Crystal & System & Method & Remark & Initial-state O 1s binding-energy shift (relative to its element's mean in the defect-free film) [eV] & Initial-state O 1s binding-energy shift (relative to the same atom without the defect) [eV] \\
\hline
amorphous InGaZnO4 of low density (4.75 g/cm³) & O atom (bonded to 1 In, 1 Ga and 1 Zn; 3.67 Å from the defect) at interstitial H (charge -1; as a hydroxyl; nearest metals Ga at 2.4 Å, Zn at 2.6 Å, In at 2.8 Å, Zn at 3.3 Å and Zn at 3.4 Å) & r²SCAN & not checked against measurements; a learned potential made the glass; metals trap two of the electrons, and in HSE06 such forms are almost never as stable as charge +1; includes a lasting rearrangement of the glass; without the cell's charged background, about 0.2 eV higher per unit of positive charge; with the core hole its sign may differ & -0.39 & -0.37 \\